Calculations on Ge5Se3S3 (space group Cm) with mBEEF yield a density of electronic states g(E) within roughly 0.4 eV on either side of the Fermi level of 0.363 states/eV per atom.